formula & symmetry & case & functional & result \\
\hline
Br3 F1 K2 V1 & Immm & on the lattice of K2VCl3F & GGA-PBEsol & lowest optical phonon at the zone centre (negative if imaginary) -43.77 cm⁻¹ \\
Ag3 S3 Se1 V1 & R3m & - & LDA+U & lowest optical phonon at the zone centre (negative if imaginary) 43.76 cm⁻¹ \\
ordered Mg$_{0.5}$Zn$_{0.5}$Te & P-4m2 & - & r²SCAN & lowest optical phonon at the zone centre (negative if imaginary) 44.90 cm⁻¹ \\
Ba1 Ge6 Pt2 Sr1 & Amm2 & - & PET-MAD-S 1.6 (machine-learned potential) & lowest optical phonon at the zone centre (negative if imaginary) 66.08 cm⁻¹ \\
SrCuAgSiSSe3 & P1 & - & GGA-PBEsol & lowest optical phonon at the zone centre (negative if imaginary) 22.40 cm⁻¹ \\
MgCd2Zn5S8 & P3m1 & - & r²SCAN & lowest optical phonon at the zone centre (negative if imaginary) 24.50 cm⁻¹; mean lattice thermal conductivity at 300 K 8.752 W/(m K); lattice thermal conductivity across the c axis at 300 K 10.22 W/(m K); lattice thermal conductivity along the c axis at 300 K 5.817 W/(m K); mean lattice thermal conductivity at 300 K with a single isotope of each element 9.130 W/(m K) \\
B1 Co1 & Pnma & -0.8% biaxial strain in the (001) plane & HSE & lowest optical phonon at the zone centre (negative if imaginary) 203.4 cm⁻¹ \\
H2 Hf1 Se1 & I4mm & - & PET-OMat-S (machine-learned potential) & lowest optical phonon at the zone centre (negative if imaginary) 158.1 cm⁻¹ \\
TiF & R-3m & at 6 GPa & r2SCAN+D3(BJ) & lowest optical phonon at the zone centre (negative if imaginary) 151.1 cm⁻¹ \\
MgTaNi2 & Fm-3m & - & BEEF-vdW & lowest optical phonon at the zone centre (negative if imaginary) 127.3 cm⁻¹ \\
Ca4 O13 Sc6 & I-43m & - & HSE & lowest optical phonon at the zone centre (negative if imaginary) 59.49 cm⁻¹ \\
Cd1 Se3 Zn2 & P3m1 & at 1.5 GPa & HISS & lowest optical phonon at the zone centre (negative if imaginary) 39.25 cm⁻¹ \\